Computed values

electron-induced loss of a singly charged fluorine cation from gas-phase FeOF leaving neutral FeO and 2 free electrons; PBE0-D3(BJ)//ωB97X-D3(BJ) (remark: not checked against measurements; a ground state's spin is unsure); thermochemical threshold energy at 0 K: 22.33 eV
step H2O* + Cl* → HCl* + OH* on Al3Ti(110) with Al termination; RPBE//rev-vdW-DF2 (remark: a lower minimum lies just before the saddle); activation barrier from the separately adsorbed reactants: 0.63 eV
wurtzite AlN, Li_{Al}–Ti_{Al} center, most favourable atomic arrangement for each defect charge; HSE06 (remark: not checked against measurements); relaxation volume (charge -1, Fermi level at the valence band top): 5.1 Å³; relaxation volume (charge -1, Fermi level at the conduction band bottom): -1.9 Å³; slope of the formation energy with tensile biaxial strain in the (001) plane (charge -1, Fermi level at the valence band top): -277 meV/%; slope of the formation energy with tensile strain under uniaxial stress along [100] (charge -1, Fermi level at the valence band top, minimum over orientations): -110 meV/%; slope of the formation energy with tensile strain under uniaxial stress along [100] (charge -1, Fermi level at the valence band top, maximum over orientations): -93 meV/%
transition state of the gas-phase abstraction Ru(EtCp)(dmpd) + OH → Ru(cyclo[C(CH2CH2)CHCHCHCH])(dmpd) + H2O, doublet path; dmpd: 2,4-dimethylpentadienyl; ωB97X-D3(BJ); C-H distance (breaking bond): 1.23 Å; C-H Mayer bond order (breaking bond): 0.67; O-H distance (forming bond): 1.29 Å; O-H Mayer bond order (forming bond): 0.41
wurtzite GaN with Be on 8.33% of the cation sites and Ge on 8.33% of the cation sites, stress-free, one quasi-random Ga40Be4Ge4N48 cell; LDA (remark: not checked against measurements); longitudinal sound speed along c at open circuit: 8.19 km/s
amorphous In-Ga-Zn oxide (In:Ga:Zn = 3:1:2), O atom (bonded to 1 In and 4 Zn; to 1 In and 3 Zn without the defect; 3.11 Å from the defect) at interstitial H (charge -1; as a hydroxyl; nearest metals Zn at 2.2 Å, In at 2.5 Å, In at 2.7 Å, Ga at 3.3 Å and Ga at 3.3 Å); HSE06 on r2SCAN geometries (remark: such values missed their lab check; a learned potential made the glass; the structure isn't a minimum in HSE06; it may ionize in a larger cell; metals trap two of the electrons, and in HSE06 such forms are almost never as stable as charge +1; includes a lasting rearrangement of the glass); quadrupole coupling C_Q of ¹⁷O: 0.99 MHz
aqueous half-reaction [Cu(C3H10N2)(H2O)3]²⁺ + e⁻ ⇌ [Cu(C3H10N2)(H2O)]⁺ + 2 H2O, ligand, in any protonation state: 1,3-diaminopropane; PBE0-D3(BJ)/SMD//B3LYP-D4 with no outer waters and a literature proton hydration energy (remark: the same calculation in ωB97M-V/SMD missed its lab check; the method's mean absolute error on like measurements is 0.38 V; a structure keeps a stray imaginary mode); standard reduction potential vs SHE: 0.15 V
amorphous Al2O3 with 7.2 OH per nm², reaction O-H* + Ru(EtCp)2 → O-Ru(EtCp)* + EtCpH (Ru(EtCp)2 = bis(ethylcyclopentadienyl)ruthenium) at a full inhibitor layer of (dimethylamino)trimethylsilane (bound by SiMe3(NMe2) + H* → SiC3H9* + C2H7N; 2.7 per nm²), less one molecule per cell,, 1.11 nm² cell; HSE06-D3(BJ)//r2SCAN+rVV10 (remark: not checked against measurements; an unconfirmed saddle; one patch of a glass that a learned potential made; the slab has a lower form); transition-state energy (relative to the separated reactants): 2.05 eV; activation barrier (from the adsorbed state): 3.10 eV; shift of the transition-state energy by the inhibitor (inhibited less uninhibited surface, each at its best site): 1.10 eV